Crystal & Symmetry & System & Functional & Reciprocal of the direction-averaged inverse hole effective mass [m0] & E_strain [meV/atom] & Shear stress τ [GPa] \\
\hline
LaScAl2O6 & No. 123 & sheared by +1.5% between the [100] and [001] axes & AM05 & 0.766 & 0.934 & 1.982 \\